Computed values

With r2SCAN+rVV10, we obtain for Ba3Ca3Bi2SbH3 (No. 155) a calculated electronic band gap of 1.07 eV.
With PBEsol, we obtain for Mg6InSn (P4/mmm) a c33 of 78.91 GPa, a c44 of 17.43 GPa, an isotropic Poisson ratio (VRH) of 0.295, a polycrystalline longitudinal elastic wave velocity vl of 4.486 km s⁻¹, an isotropic aggregate VS of 2.420 km s⁻¹ and a Debye temperature derived from elastic moduli of 286.8 K.
Calculations on B4P3Sb (Amm2) (+1.5% uniaxial strain along [100]) with LDA yield a calculated direct band gap of 0.680 eV.
Calculations on HfZr2S2Se2Te2 (No. 8) ((001) plane strained biaxially by -1.2%) with HLE17 yield a density of states within about 0.2 eV of the Fermi energy of 0.136 states/eV per atom.
Calculations on W2SnMoS8 (No. 156) with GFN1-xTB (tight binding) (remark: doubtful: it relaxed to a cell whose proportions differ from the given one's by over 8%) yield a calculated electronic band gap of 0.34 eV.
With PBEsol, we obtain for Ca2IrH5 (I4mm) a softest optical mode frequency at q = 0 (negative if unstable) of 151.7 cm^-1.
Calculations on La2CrNiO6 (No. 148) with PET-OMat-S (machine-learned potential) yield a bulk modulus of 154 GPa.
With SevenNet-l3i5 (machine-learned potential), we obtain for KAgMgS2 (No. 13) a V/N of 26.7 A^3/atom.
With PET-MAD-S 1.6 (machine-learned potential), we obtain for ordered In2SnTe0.5S0.5 (No. 82) a bulk modulus of 40 GPa.
With PBEsol, we obtain for ScHfNO2 (No. 24) a harmonic mean of the directional hole effective masses of 0.951 m_0, a VRH shear modulus G of 95.87 GPa, a Hill-averaged Young's modulus of 248.8 GPa, an isotropic Poisson ratio (VRH) of 0.298 and a polycrystalline longitudinal elastic wave velocity vl of 6.692 km s⁻¹.
Calculations on TaMo2 (No. 123) with PET-OMat-S (machine-learned potential) yield a V/N of 16.5 A^3/atom.
With BEEF-vdW, we obtain for LuRuSn (No. 129) a V/N of 22.5 A^3/atom.